Computed values

titanium(IV) carbonate(001) surface [#14] / r2SCAN+rVV10 / surface energy 0.75 J/m²
Mn5Co3 [Im-3m], (100) surface / DFT (r2SCAN) / surface energy 2.20 J/m²
YSc3P4 [Cmmm], (010) surface / r2SCAN+rVV10 / surface energy 0.99 J/m²
Cu2CdSnTeS3 [Cm], (001) surface / r2SCAN+rVV10 (remark: may be polar) / surface energy 0.92 J/m²
Sc$_{2}$Zr$_{3}$N$_{4}$(40$\bar{1}$) surface [#12] / DFT (r2SCAN) / surface energy 1.58 J/m²
ThMn2Co3 [P6/mmm], (30-31) surface / DFT (r2SCAN) / surface energy 1.80 J/m²
EuGdPd$_{2}$P$_{2}$(10$\bar{1}$3) surface [#194] / DFT (r2SCAN) / surface energy 1.22 J/m²
CuZn$_{3}$InS$_{5}$(01$\bar{2}$) surface [#1] / DFT (r2SCAN) / surface energy 0.48 J/m²
Na$_{2}$Ni$_{3}$O$_{5}$(10$\bar{2}$) surface [#2] / r2SCAN+U+rVV10 / surface energy 1.25 J/m²
GdPdAl(112) surface [#62] / DFT (r2SCAN) / surface energy 1.32 J/m²
Y3Ni2In3 [P-62m], (11-20) surface, no spin / DFT (r2SCAN) / surface energy 1.25 J/m²
CuTaO$_{3}$(110) surface [#12] / DFT (r2SCAN) / surface energy 0.75 J/m²